With HSE06+D3(BJ)//r2SCAN+rVV10, we obtain for a 6-atom Au cluster on monolayer MoSe2 (lowest form found, unreacted with the surface) (remark: the same calculation in r2SCAN+rVV10 missed its lab check; the flat form isn't level) an energy gain per atom on clustering of isolated adatoms (positive if clustering is favorable) of 1.34 eV, a cluster binding energy per atom with respect to atoms in vacuum (> 0 if bound) of 2.36 eV and a ΔE of fission into supported clusters of size 4 and 2 of 1.93 eV.